DFT results

With r2SCAN+rVV10, we obtain for a Se atom (bonded to Si and 2 Ni of the surface) of reacted H2Se (split into Se (on Ni and Si) and 2 × H (on Si)) on pristine NiSi(010) in the Pnma setting with b as the smallest lattice parameter (at a coverage of 0.89/nm²) (remark: the thin slab distorts; the surface is metastable, as it has a lower form; other products may be lower) a Se(adsorbate)-Si(surface) bond distance of 2.35 Å, a length of the shortest bond from selenium to surface nickel of 2.37 Å, a maximum Se–Ni bond distance to the substrate of 2.45 Å and a vertical offset Δz from the highest non-H atom of the pre-adsorption surface of 1.7 Å. Calculations on a Se atom (bonded to 2 Si) of gaseous bis(trimethylsilyl)selenium (Se(SiMe3)2) (isolated molecule) with r2SCAN+rVV10 yield a Se-Si bond distance of 2.29 Å.